Calculated properties

Q: What does r2SCAN give for MgRuIrO6 (P-31c)?
A: The enthalpy of formation is -1.35 eV per atom.

Q: What does r2SCAN give for AgSr3Ba (No. 221)?
A: The enthalpy of formation is -0.10 eV per atom.